DFT results

baddeleyite-type HfO₂, Os incorporated on the Hf sublattice, charge +2, spin 1, about C1 symmetry, nucleus: O with 1 Os at 1.88 Å and 2 Hf at 2.22 to 2.26 Å, 1.88 Å from the atom with the most spin by DD-PBE0 on HSE06 geometries -> isotropic ¹⁷O hyperfine coupling a -7.72 MHz, axial ¹⁷O hyperfine coupling b (A∥ = a + 2b) -8.67 MHz, quadrupole coupling eQVzz/h of ¹⁷O -5.38 MHz, net spin on the atom (in its Voronoi cell) 0.147 electrons